Simulation summary

Formula	Symmetry	System	Theory	Remark	Result
LaAgPb	P63mc	(11-20) surface, 4.9 Å film	DFT (PBEsol)	-	ionization potential 3.80 eV
Mg1 Ni1 Sn2	Cmmm	-	GAM	-	density of states within about 0.2 eV of the Fermi level 0.345 states/eV per atom; mean Fermi velocity 7.222 10⁵ m/s
Hf2 Ni3 Pt3	P6₃/mmc	Y on the Hf site (site 2 of 2), 1 out of 12	HSE06 hybrid DFT	-	density of states within about 0.4 eV of the Fermi level 0.126 states/eV per atom
Nb2 O6 Sc1	P2₁/c	-	MS-B86bl	-	density of states within about 0.4 eV of the Fermi level 0.385 states/eV per atom
C1 Se5 Y6	C2/m	-	PET-OMat-S (machine-learned potential)	without LO-TO splitting	highest zone-center phonon frequency 378 cm⁻¹
Ba4 Co3 Ga8 Ni1	Cm	-	PET-OMat-S (machine-learned potential)	-	volume 22.5 Å³ per atom
Al4 Cu1 Ni1 Ru2	I4mm	(100) slab, d_slab = 6.0 Å	DFT (PBEsol)	-	surface energy 2.15 J/m²
YScPt2	Fm-3m	-	DFT (PBEsol)	-	density of states within about 0.4 eV of the Fermi level 0.609 states/eV per atom
delafossite silver indium oxide	-	Sc on the Ag site, 1 out of 7	PET-OMat-S (machine-learned potential)	-	substitution energy -2.51 eV
Ag1 H1 S1	C2/m	neutral H self-interstitial, 24-atom supercell, referenced to the pure elements	DFT (PBEsol)	-	formation energy 1.40 eV
Au3 Cu2 In1	Cmmm	(010) slab, d_slab = 12.9 Å	MACE-MPA-0 (machine-learned potential)	-	surface energy 0.66 J/m²
Al1 Ca2 Zn3	Cm	(010) slab, d_slab = 6.7 Å	r2SCAN meta-GGA	-	density of states within about 0.2 eV of the Fermi level 0.573 states/eV per atom